Simulation summary

vacuum-separated ZrO2 (001) slab containing 6 cation planes and constructed from the non-centrosymmetric orthorhombic structure (space group Pca2_1), polar axis along c, 1×2 supercell (53 Å²) with 2 OH⁻ adsorbed on the positive surface and 2 H⁺ on the negative surface, 1 Ca substituting for Zr and 1 oxygen vacancy, dopants in the outermost cation layer of the negative polar surface by PBEsol on r2SCAN+rVV10 geometries (remark: the same calculation in r2SCAN+rVV10 missed its lab check; includes a lasting rearrangement of the host; includes a rearrangement of a face with the dopants in the middle) => Ca segregation energy relative to the film center, negative when favorable -0.707 eV per Ca